Compound	Symmetry	System	Theory	Remark	Result	lab value
anti-CdI2-type Ti2O	P-3m1	-2% uniaxial strain along [1-100]	PBEsol+DMFT	-	largest persistent d-electron local moment in the paramagnet 0.034 μB; instantaneous d-shell moment (maximum over sites) 1.575 μB; ratio of the quasiparticle effective mass to the band mass 1.222	-
TiPt4S4Se6	P3m1	-	r²SCAN+D3(BJ)	-	V/N 20 Å^3/atom	-
CoMnNi4	Pm	lattice fixed to that of CoPtNi4	GGA-PBEsol	-	density of electronic states g(E) within roughly 0.2 eV on either side of the Fermi level 1.219 states/eV per atom; spin polarisation near the Fermi level -51.64 %; maximum site-projected spin moment 3.085 μB	-
vanadium monoselenide	Cmcm	[010] axis strained uniaxially by +3%	r²SCAN	-	net spin moment 0.0 μB/atom	-
CdZnTe2	Aem2	-	PET-OMat-S (machine-learned potential)	-	V/N 33 Å^3/atom	-
Mn2Ge	P63/mmc	biaxially strained by +2.25% in the (0001) plane, cell otherwise fixed	MS2	-	computed bandgap energy 0.0 eV	-
Na2MoF6	P-31m	+0.75% isotropic strain within the (10-10) plane	HSE	-	maximum site-projected spin moment 1.737 μB	-
L10 VRh	-	[100] axis strained uniaxially by +1%	DFT-LDA	-	density of electronic states g(E) within roughly 0.2 eV on either side of the Fermi level 1.071 states/eV per atom; average electron speed at the Fermi level 4.475 10⁵ m/s; E(ε) − E(0) 1.446 meV per atom; uniaxial stress (tension positive) 3.427 GPa	-
H6InGaN2F6	Cm	+2% biaxial strain in the (001) plane	GGA-PBEsol	-	E(ε) − E(0) 0.798 meV per atom; average in-plane stress (σxx + σyy)/2 (tensile > 0) 1.062 GPa	-
SrMoF6	Fm-3m	-	GGA-PBEsol	-	length of lattice vector a 8.695 Å; volumetric mass density 3.006 g/cm³; mean distance to the closest neighbouring atom 2.008 Å	-
nickel carbodiimide	Cmcm	-	GGA-PBEsol	-	length of lattice vector a 3.056 Å; lattice parameter b 5.253 Å; c 9.187 Å; volumetric mass density 4.446 g/cm³; mean distance to the closest neighbouring atom 1.442 Å	-
scandium tantalate	Cmmm	[010] axis strained uniaxially by +2%	rSCAN	-	V/N 12 Å^3/atom	-
ZnO	P3m1	-	AK13	-	median optical transition energy 9.918 eV	-
Ba2InBiO6	P4/mmm	P4/mmm order with 33% unlike pairs	HSE	doubtful: it includes the strain energy of another functional's geometry	energy relative to the Fm-3m ordering 28.90 meV per atom	-
Au5Zn3	P4/mmm	+0.5% isotropic strain within the (001) plane	GGA-PBEsol	-	V/N 16 Å^3/atom	-
WNi2Si3	Pmc21	+1.5% isotropic strain within the (100) plane	SCAN+rVV10	-	density of electronic states g(E) within roughly 0.4 eV on either side of the Fermi level 0.257 states/eV per atom	-
gallium phosphate	P6222	-	LAK	doubtful: it includes the strain energy of another functional's geometry	E_f -2.4 eV per atom	GaPO4 (trigonal, P3121): formation enthalpy -1413 kJ/mol
CaPb4Se5	I4/m	lattice fixed to that of CaPb4S5	r²SCAN	-	strong-absorption edge at α = 10 × 10⁴ cm⁻¹ 1.634 eV; optical reflectance for 589 nm light 44.67 %; 589 nm refractive index 4.853; imaginary part of the refractive index at 589 nm 0.911; 193 nm refractive index 1.434; imaginary part of the refractive index at 193 nm 2.031	-
Ti3Al	Pm-3n	-	r²SCAN+D3(BJ)-ATM	doubtful	density of electronic states g(E) within roughly 0.2 eV on either side of the Fermi level 1.254 states/eV per atom	-
Pb2GeSe4	P21/m	-	PET-OMAD-S (machine-learned potential)	-	V/N 27 Å^3/atom	-
SrCd5Se6	C2/m	-	r²SCAN	-	conduction-band effective mass 0.31 m_e	-
HfCoPdIn	F-43m	-	MACE-MPA-0 (machine-learned potential)	-	V/N 16 Å^3/atom	-
V2CoIrSi2	P-4m2	lattice fixed to that of Nb2CoIrSi2	HSE	-	mean distance to the closest neighbouring atom 2.467 Å; V-site bond distance averaged over the first neighbor shell 2.696 Å	-
ZrPtS4	P2/m	-0.5% uniaxial strain along [001]	rVV10	-	E(ε) − E(0) 0.134 meV per atom; uniaxial stress (tension positive) -0.412 GPa	-